Computed values

1. RbLiO (Pnma): r²SCAN mean electron effective mass 0.43 m_e
2. Zn3GeP2S2 (Pmc21): HSE net magnetic moment 0.00 μB/atom
3. CdGa2Ge2Te2Cl2 (P-3m1): G₀W₀@r²SCAN (with r²SCAN's spin-orbit coupling added) calculated least direct gap by G0W0 with spin-orbit coupling 1.58 eV, calculated excess of the least direct gap over the band gap by G0W0 with spin-orbit coupling 0.00 eV
4. Rb3TbF6 (P21/c): r²SCAN volume 20.9 Å³/atom
5. Mg2Ti3CN4 (R-3m): r²SCAN highest zone-centre line's slope with pressure 3.39 cm⁻¹ per GPa, highest zone-centre line's Grüneisen parameter 1.02, highest Raman-active line's slope with pressure 3.46 cm⁻¹ per GPa, least Grüneisen parameter of a zone-centre line above 50 cm⁻¹ 1.01, bulk modulus under hydrostatic pressure 224 GPa, highest vibration at Γ, without the longitudinal shift 745 cm⁻¹
6. Pb2InTe3 (P-3m1): anisotropic Eliashberg theory in PBEsol superconducting temperature by anisotropic Eliashberg theory 4.5 K
7. hexagonal niobium diboride: r²SCAN depth of absorption at 30.4 nm by TDDFT 8.1 nm, depth of absorption at 58.4 nm by TDDFT 7.2 nm, reflectance at 30.4 nm by TDDFT 2.96 %, reflectance at 58.4 nm by TDDFT 39.8 %
8. CdCl2-type NiI2 (R-3m): HSE calculated band gap 2.35 eV; vs experiment: band gap 1.7 eV (charge-transfer gap)
9. CaAl2Si2-type BaMg2As2 (P-3m1), temperature: 300, bands: hse06, carriers: electrons, doping: 19: AMSET (r²SCAN's bands fitted to HSE06's, with spin-orbit coupling) mobility of electrons at 300 K by AMSET 57 cm²/(V s), mobility of electrons at 300 K by AMSET along the second-best axis 77 cm²/(V s), share of polar phonons in the pure crystal's scattering of electrons at 300 K 97 %, rate at which polar phonons scatter electrons in the pure crystal at 300 K 79.0 per ps, mobility with 10¹⁹ electrons per cm³ at 300 K by AMSET 94 cm²/(V s), conductivity with 10¹⁹ electrons per cm³ at 300 K by AMSET 151 S/cm
10. sulvanite-type copper tantalum sulfide: HSE net magnetic moment 0.00 μB/atom
11. Na3TlF6 (P-3c1): r²SCAN volume 14.4 Å³/atom
12. SrNiSn2 (Cmcm): GGA-PBEsol logarithmic mean energy of the phonons that couple 9.1 meV, London penetration depth without defects 53 nm, coherence length without defects 1636 nm, product of λ and the phonons' mean square energy 67 meV²